Calculated properties

r2SCAN on HSE06 geometries run on c-silicon, Au–Ga defect pair (Au_Si–Ga_Si), charge 0, spin 1, about C3v symmetry, nucleus: Au with 3 Si at 2.42 Å and 1 Ga at 2.66 Å, part of the defect and with the most spin (remark: transition-metal guests' couplings missed their lab check; the ground state is unsure; the orbital term is left out, and may be large) finished: ¹⁹⁷Au isotropic hyperfine coupling constant = -50.0 MHz, dipolar part T of the ¹⁹⁷Au hyperfine coupling (A∥ = a_iso + 2T) = -9.62 MHz
r2SCAN on HSE06 geometries run on diamond-cubic germanium, In–S defect pair (In_Ge–S_Ge), at the measured lattice, charge 0, spin 1/2, about C3v symmetry, nucleus: In with 3 Ge at 2.56 Å and 1 S at 2.65 Å, part of the defect, 4.03 Å from the atom with the most spin (remark: the cell is far too small for this state; sensitive to the k-mesh) finished: N↑ − N↓ in the atom's Voronoi cell = 0.007 electrons
transition-state theory on RPBE//r2SCAN+rVV10 run on hydroxylated β-Ga2O3(010) with 5.8 terminal and 5.8 bridging OH/nm², reaction O-Sn(tBu)(NMe2)2* + H2O → O-Sn(tBu)(NMe2)(OH)* + HNMe2 (co-reactant's ligand exchange; following O-H* + Sn(tBu)(NMe2)3 → O-Sn(tBu)(NMe2)2* + HNMe2; the grafted Sn is bonded to one O and one OH of the surface), 1.37 nm² supercell (remark: r2SCAN+rVV10 missed its lab check on barriers; a higher saddle may lie on the way; a lower path may exist; the barrier may be largely the molecule's release from another site) finished: log10 of the reaction rate per free site in s⁻¹ from the gas at 1 Torr and 100 °C = 0.7, log10 of the reaction rate per free site in s⁻¹ from the gas at 1 Torr and 200 °C = 1.1, log10 of the reaction rate per free site in s⁻¹ from the gas at 1 Torr and 300 °C = 1.3, log10 of the reaction rate per free site in s⁻¹ from the gas at 1 Torr and 400 °C = 1.5
HISS run on a Si vacancy with added 4 H near the interface of HfO2/SiO2 on Si(001), 3.0 Å into the Si from interface 1, the upper (001) face of Si against SiO2 (remark: one site in one model; a nearby site is lower; a lower state of another sort isn't counted; not checked against measurements) finished: binding energy of 4 H relative to free atoms (positive = bound), in charge state 0 before and after = 13.09 eV, binding energy relative to 4 free H atoms (positive if bound), Fermi level at the VBM of Si = 12.68 eV, energy gained on binding 4 isolated hydrogen atoms, Fermi level at mid-gap of Si = 13.09 eV, Eb relative to 4 isolated H atoms (Eb > 0 if bound), EF at the conduction band minimum of Si = 12.42 eV